Simulation summary

[HSE06] Nb_Zr in free-standing monolayer 1T-ZrS2 (remark: not checked against measurements): formation energy when neutral (from bcc Nb and hcp Zr) = 2.34 eV
[scalar-relativistic r2SCAN] an isolated pair of neutral C and Mn atoms, lowest electronic state found, relative to the separate atoms (remark: not checked against measurements): pair interaction energy at an interatomic distance of 0.1 Å = 10764.3 eV, pair interaction energy at an interatomic distance of 0.125 Å = 7519.2 eV, pair interaction energy at an interatomic distance of 0.15 Å = 5497.7 eV, pair interaction energy at an interatomic distance of 0.2 Å = 3169.8 eV, pair interaction energy at an interatomic distance of 0.25 Å = 1957.0 eV, pair interaction energy at an interatomic distance of 0.3 Å = 1281.2 eV
[PBE0-D3(BJ)//ωB97X-D3(BJ)] gas-phase dissociation HfEtCl2 → HfCl2 + C2H5 (remark: not checked against measurements): 0 K bond dissociation energy = 2.94 eV
[PBE0-D3(BJ)/SMD//B3LYP-D4] solution-phase process SiF3(Si(SiH3)3) + H2O → SiF3(OH) + SiH(SiH3)3 (solvent: water), undissociated species, c = 1 mol/L, pure H2O as implicit solvent only (remark: checked against only a few measurements): free-energy change ΔG from reactants to products at 25 °C = -89.1 kJ mol⁻¹
[ωB97M-V//r2SCAN+rVV10] AlMe2Cl adsorbed on bare InAs(110), coverage 0.64 per nm², intact (remark: the same calculation in r2SCAN+rVV10 missed its lab check; counts from the monomer, though the vapour can be largely dimers): Ead (negative values indicate attraction to the surface) = -1.66 eV
[HSE06 on r2SCAN+rVV10 geometries] substitutional O on the N site at the 180° domain wall lying in the (10-10) plane of wurtzite AlN, zigzag IDB*, -2% biaxial strain perpendicular to c, q = +1, 92 Å² of wall per defect, moving wall constrained to stay flat (remark: not checked against measurements; uncorrected for its images' field, which can attract the wall): ΔE‡ of the domain-wall step through the defect, easier direction = 3.530 eV, harder-direction activation barrier for a domain-wall step across the defect = 3.784 eV, overall DW propagation barrier across the defect site (easier direction) = 3.929 eV, largest overall uphill energy for the domain wall to get past the defect, harder of the two directions = 3.976 eV
[r2SCAN] TaN (tantalum nitride) [#187], vacancy-assisted silicon migration, occupying the N lattice site, associated with a missing N atom (remark: not checked against measurements; may not be converged with the cell's size): Eb(solute–vacancy), with Eb > 0 for attraction = 0.60 eV
[rev-vdW-DF2] the reaction cyclo[CH(CH3)CH2CH2CH2CH2]* → cyclo[C(CH3)CH2CH2CH2CH2]* + H* on Ir(111) (remark: this method missed its lab check): ETS − EIS, with the adsorbed reactant as initial state = 0.79 eV, TS energy vs. gas-phase reactant = 0.00 eV
[r2SCAN+rVV10] fluorinated α-Al2O3 (0001) slab, 15.3 bridging F per nm², 0.7 O per nm² replaced by 2 F each, in-plane supercell area: 1.37 nm2 (remark: a rebuilt layer, which a real surface needn't reach): mean net atomic charge (Bader) before modification, surface Al that gains 1 added F neighbors = 2.60 e, post-modification mean Bader charge of surface Al bound to 1 added F = 2.61 e, mean bond length before surface modification of the Al–F and Al–O backbonds that stay unbroken (surface Al that binds 1 of the added F atoms) = 1.900 Å, average length of intact back bonds to F and O after modification, for surface Al bonded to 1 added F = 1.872 Å
[PBEsol] Li8Pb3 [#166], at the r2SCAN equilibrium geometry: ballistic conductance per unit area across the (0001) plane = 0.227 ×10¹⁵ S/m², ballistic conductance per unit area across the (10-10) plane = 0.363 ×10¹⁵ S/m², ballistic conductance per unit area across the (11-20) plane = 0.359 ×10¹⁵ S/m², ballistic conductance per unit area across the (10-11) plane = 0.358 ×10¹⁵ S/m²
[r2SCAN] amorphous InGaZnO4 of low density (4.75 g/cm³), O atom (bonded to 1 In, 1 Ga and 1 Zn; 3.27 Å from the defect) at an O vacancy holding one H (charge -1; as H on metal; the missing O was bonded to 1 Ga and 3 Zn; nearest metals Ga at 1.7 Å, Zn at 1.8 Å, Zn at 2.1 Å, Ga at 3.7 Å and In at 3.7 Å) (remark: not checked against measurements; a learned potential made the glass; it may ionize in a larger cell; metals trap two of the electrons, and in HSE06 such forms are almost never as stable as charge +1; without the cell's charged background, about 0.2 eV higher per unit of positive charge; with the core hole its sign may differ): initial-state O 1s core-level binding energy shift relative to the O average in the defect-free film = -0.42 eV, O 1s binding energy shift without final-state effects, relative to the same atom in the absence of the defect = -0.33 eV
[r2SCAN+rVV10] Cu2O(100) slab with 5.6 bridge-bonded OH per nm² (native Cu oxide model), reaction Ru(tmm)(CO)3 → Ru(tmm)(CO)2* + CO (Ru(tmm)(CO)3 = tricarbonyl(trimethylenemethane)ruthenium) at a full inhibitor layer of aniline (bound by aniline + OH* → C6H6N* + H2O; 4.2 per nm²), 1.43 nm² periodic slab model (remark: not checked against measurements; from a constrained structure, not a true saddle): ETS relative to the separated reactants = 3.68 eV, activation barrier relative to the adsorbed state = 4.20 eV, shift of the transition-state energy by the inhibitor, inhibited less uninhibited surface, each at its best site = 3.21 eV
[ωB97M-V/SMD//B3LYP-D4 with 12 explicit outer waters plus a DLPNO-CCSD(T) correction found without them] ionization equilibrium [AsO(OH)2]⁻ ⇌ H⁺ + [AsO2(OH)]²⁻ in water (remark: the same calculation in ωB97M-V/SMD missed its lab check; the method's mean absolute error on like measurements is 1.9 log units): ionisation constant pKa at 25 °C = 13.4
[r2SCAN+rVV10] one Cl atom on free-standing graphene with a six-atom hole (one ring) whose 6 rim atoms are replaced by N, at the transition state for passing through: total spin magnetic moment = 1.2 μB
[r2SCAN+rVV10] initially bare TiN (100) (8.4 nm⁻² N → O), in-plane supercell area: 0.71 nm2 (remark: from a provisional projection): mean O-Ti ICOHP for added O bonded to 5 Ti = -2.51 eV, mean BO(O–Ti) by ICOBI, added O bonded to 5 Ti = 0.34
[rev-vdW-DF2] splitting of CH3NH* into CH3* + NH* on the mixed aluminum/nickel-terminated NiAl(110) surface (remark: not checked against measurements): ΔE of reaction with adsorbates at infinite separation = -0.03 eV
[r2SCAN+rVV10] otherwise H-covered GaN(0001), with one In atom in the nearest like top site that isn't bonded to the site, reaction NH2* + H* → NH3(g) (recombinative desorption) at two neighbouring top atoms (Ga-NH2 and Ga-H), H on three top atoms in four, 1.05 nm² cell: zero-point energy correction to the activation energy = -0.04 eV, zero-point energy correction to the reaction energy to the separated products = 0.02 eV
[ωB97X-D3(BJ)] gaseous Al(NEtMe)3⁺, doublet, cation of: tris(ethylmethylamido)aluminium: smallest aluminum–nitrogen internuclear separation (central atom to ligand) = 1.746 Å, longest Al(center)–N(ligand) distance = 1.935 Å, smallest ∠(N–Al–N) = 110 degrees, maximum N-Al-N angle = 133 degrees
[r2SCAN on HSE06 geometries] GaN (gallium nitride), (B_{Ga}–V_{Ga}) defect complex, charge -1, spin 1, about C1 symmetry, nucleus: Ga with 4 N at 1.92 to 1.95 Å, 3.98 Å from the atom with the most spin (remark: the isotropic part lacks core polarization; in a test radical the isotropic part was over 25% off the all-electron value): A_iso(⁶⁹Ga) = -48.9 MHz, ⁶⁹Ga anisotropic hyperfine parameter b (A∥ = a + 2b) = 1.50 MHz
[r2SCAN-D4//ωB97X-D3(BJ)] gas-phase dissociative electron attachment e⁻ + BHMeCl → BMeCl + H⁻ (remark: not checked against measurements): thermodynamic threshold (T = 0 K) = 3.52 eV
[ωB97M-V//ωB97X-D3(BJ)] gas-phase dissociation InMe2(nPr)⁻ → InMe(nPr) + CH3⁻ (remark: not checked against measurements): ΔE_diss(0 K) = 2.93 eV
[HSE06] diamond cubic Si [Fd-3m], interstitial vanadium (V, which isn't a vacancy), charge 0, spin 5/2, about Td symmetry, nucleus: Si with 4 Si at 2.36 Å, 6.09 Å from the atom with the most spin, mean of 24 alike (remark: the ground state is unsure; the isotropic part lacks core polarization): smallest-magnitude principal value of the ²⁹Si hyperfine tensor = -1.89 MHz, ²⁹Si principal hyperfine coupling constant (intermediate in magnitude) = -2.00 MHz, largest-magnitude principal component of A(²⁹Si) = -2.36 MHz
[transition-state theory on r2SCAN+rVV10] bare W(110), reaction HfCl4 → HfCl3* + Cl* at a full inhibitor layer of hexanethiol (bound by HexSH → C6H13S* + ½ H2; 6.1 per nm²), 1.48 nm² cell, gas at 10 Pa (remark: not checked against measurements; a higher saddle may lie on the way; from a constrained structure, not a true saddle; the inhibitors move aside, over an unknown barrier; the top may be a constrained point on the way into the layer; with estimated vibrations): log10 of the pre-exponential factor for the reaction from the adsorbed state in s⁻¹ at 250 °C = 11.8, log10(k/s⁻¹) from the adsorbed state at 250 °C = -6.9
[r2SCAN] molybdenite (molybdenum disulfide) [#194], (Nb_{Mo}–H_{i}) defect complex, 2H polytype, at the measured lattice, charge 0, Cs symmetry, local vibrational mode: the 2nd highest of 3, a bend or wag of H across its bond to S (remark: the structure may be metastable in r2SCAN): isotopic shift of the harmonic frequency on replacing ³²S with ³⁴S at one site 1.36 Å from the H atom of the defect = -2.9 cm⁻¹